Calculated properties

We ran r²SCANh on hexagonal Fe₂BP₃O₁₂ (No. 176) and found that its formation energy is -2.31 eV per atom.